{"formula": "Si₃N₄ (amorphous, rearranged, with NH₂ and NH)", "case": "one impact of a neutral 5 eV Cl atom, normal incidence, impact line 1.12 Å from a N atom 4.2 Å below the top and 0.41 Å from a Si atom 5.2 Å below the top, slab at 0 K", "xc": "r²SCAN molecular dynamics", "remark": "one trajectory, not a mean; a learned potential made the glass", "greatest recoil energy of any of the slab's H atoms [eV]": 0.11}